DFT results

1. alpha-aluminium oxide, substitutional iron on the aluminum site (FeAl), charge -1, spin 2, about C1 symmetry, nucleus: O with 3 Al at 1.81 to 1.93 Å and 1 Fe at 2.14 Å, 2.14 Å from the atom with the most spin, mean of 3 alike: DFT-HSE06 site-projected net spin of p character (PAW sphere) 0.031 electrons
2. m-hafnium dioxide, substitutional nickel on the hafnium site (NiHf), charge +2, spin 1, about C1 symmetry, nucleus: O with 3 Hf at 2.06 to 2.12 Å, 4.67 Å from the atom with the most spin: DFT-HSE06 (remark: a lower, rearranged state exists) site-projected net spin of p character (PAW sphere) 0.079 electrons
3. α-quartz silicon dioxide (P3221), carbon–germanium complex (CO–GeSi), charge -1, spin 1/2, about C1 symmetry, nucleus: O with 1 Si at 1.59 Å and 1 Ge at 1.78 Å, 3.01 Å from the atom with the most spin: DFT-HSE06 site-projected net spin of p character (PAW sphere) 0.014 electrons
4. HZO (Pc), substitutional iron on the hafnium site (FeHf), polar orthorhombic phase, Hf and Zr in alternate (001) planes, charge -1, spin 5/2, about C1 symmetry, nucleus: O with 1 Hf at 2.02 Å, 1 Fe at 2.07 Å and 1 Zr at 2.12 Å, 2.07 Å from the atom with the most spin: DFT-HSE06 site-projected net spin of p character (PAW sphere) 0.081 electrons
5. β-Si3N4 (P63/m), interstitial O next to interstitial O, charge -1, spin 1/2, about C1 symmetry, nucleus: O with 2 Si at 1.64 to 1.69 Å, part of the defect, 2.24 Å from the atom with the most spin: DFT-HSE06 site-projected net spin of p character (PAW sphere) 0.071 electrons
6. bixbyite In2O3 (Ia-3), N on O's site, charge 0, spin 1/2, about C1 symmetry, nucleus: O with 4 In at 2.17 to 2.21 Å, 2.84 Å from the atom with the most spin: DFT-HSE06 site-projected net spin of p character (PAW sphere) 0.031 electrons
7. wurtzite GaN (P63mc), Ti on Ga's site, charge 0, spin 1/2, about Cs symmetry, nucleus: N with 3 Ga at 1.93 to 1.96 Å and 1 Ti at 1.99 Å, 1.99 Å from the atom with the most spin: DFT-HSE06 site-projected net spin of p character (PAW sphere) -0.009 electrons
8. sinoite (disilicon dinitride oxide), vacancy–vacancy complex (VO–VSi), charge -3, spin 1/2, about C1 symmetry, nucleus: O with 2 Si at 1.63 Å, 3.83 Å from the atom with the most spin: DFT-HSE06 site-projected net spin of p character (PAW sphere) 0.002 electrons
9. monoclinic ZrO2 (P21/c), Ti on Zr's site, charge +2, spin 1, about C1 symmetry, nucleus: O with 3 Zr at 2.02 to 2.24 Å, 2.73 Å from the atom with the most spin: DFT-HSE06 (remark: a lower, rearranged state exists) site-projected net spin of p character (PAW sphere) 0.059 electrons